{"formula": "ordered CdSe0.5Te0.5", "sg": "R3m", "xc": "DFT-LDA", "density [g cm⁻³]": 5.938, "mean nearest-neighbour distance [Å]": 2.653, "length of lattice vector a [Å]": 4.402, "length of lattice vector c [Å]": 21.57, "min. NN distance for Cd [Å]": 2.605}
{"formula": "Sn2CTe6", "sg": "C222", "case": "under an applied pressure of 3 GPa", "xc": "DFT (PBE)", "density [g cm⁻³]": 4.804, "mean nearest-neighbour distance [Å]": 2.458, "minimum first-shell distance around Te [Å]": 2.176, "relative volume change [%]": -13.12}
{"formula": "Pb3C2Ge", "sg": "P21", "xc": "DFT (PBE)", "density [g cm⁻³]": 8.534, "mean nearest-neighbour distance [Å]": 2.409, "length of lattice vector a [Å]": 3.907, "lattice parameter b [Å]": 6.685, "length of lattice vector c [Å]": 10.88, "angle between the a and c axes of the conventional cell [deg]": 100.3}
{"formula": "GaIn2BN4", "sg": "P3m1", "xc": "DFT (PBEsol)", "density [g cm⁻³]": 6.327, "mean nearest-neighbour distance [Å]": 1.868, "length of lattice vector a [Å]": 3.223, "length of lattice vector c [Å]": 10.69, "⟨d⟩ from the In site to its 4 NNs [Å]": 2.096}
{"formula": "FeNbS4", "sg": "Cmmm", "xc": "DFT (PBE)", "density [g cm⁻³]": 4.237, "mean nearest-neighbour distance [Å]": 2.297, "length of lattice vector a [Å]": 7.883, "lattice parameter b [Å]": 8.118, "length of lattice vector c [Å]": 3.392, "⟨d⟩ from the Nb site to its 6 NNs [Å]": 2.445}
{"formula": "ZrMo7Si8", "sg": "Pmmm", "xc": "DFT (PBEsol)", "density [g cm⁻³]": 7.071, "mean nearest-neighbour distance [Å]": 2.515, "length of lattice vector a [Å]": 4.546, "lattice parameter b [Å]": 6.554, "length of lattice vector c [Å]": 7.784, "⟨d⟩ from the Mo site to its 12 NNs [Å]": 2.774}
{"formula": "PbZnSSe", "sg": "P3m1", "xc": "DFT (PBEsol)", "density [g cm⁻³]": 5.914, "mean nearest-neighbour distance [Å]": 2.506, "length of lattice vector a [Å]": 3.902, "length of lattice vector c [Å]": 8.167, "⟨d⟩ from the Pb site to its 4 NNs [Å]": 2.937}
{"formula": "ordered ZrS1.5Se0.5", "sg": "P3m1", "xc": "rev-vdW-DF2", "density [g cm⁻³]": 4.224, "mean nearest-neighbour distance [Å]": 2.587, "length of lattice vector a [Å]": 3.686, "length of lattice vector c [Å]": 11.95, "⟨d⟩ from the Zr site to its 6 NNs [Å]": 2.599}
{"formula": "Re2V2S7Se", "sg": "Pm", "xc": "PBE+D3(BJ)", "density [g cm⁻³]": 6.448, "mean nearest-neighbour distance [Å]": 2.370, "length of lattice vector a [Å]": 5.498, "lattice parameter b [Å]": 3.105, "length of lattice vector c [Å]": 11.73, "angle between the a and c axes of the conventional cell [deg]": 90.10}
{"formula": "TiTaN", "sg": "Cmmm", "xc": "DFT (PBE)", "density [g cm⁻³]": 10.33, "mean nearest-neighbour distance [Å]": 2.083, "length of lattice vector a [Å]": 7.009, "lattice parameter b [Å]": 7.246, "length of lattice vector c [Å]": 3.074, "⟨d⟩ from the Ta site to its 3 NNs [Å]": 2.143}
{"formula": "HgSnSTe", "sg": "Amm2", "xc": "rev-vdW-DF2", "density [g cm⁻³]": 7.485, "mean nearest-neighbour distance [Å]": 2.813, "length of lattice vector a [Å]": 4.176, "lattice parameter b [Å]": 4.043, "length of lattice vector c [Å]": 12.59, "mean distance between the Hg site and its first-shell neighbors [Å]": 2.700}
{"formula": "LaCuGe", "sg": "P63/mmc", "xc": "DFT (PBEsol)", "density [g cm⁻³]": 7.175, "mean nearest-neighbour distance [Å]": 2.709, "length of lattice vector a [Å]": 4.282, "length of lattice vector c [Å]": 8.020, "⟨d⟩ from the Ge site to its 3 NNs [Å]": 2.472}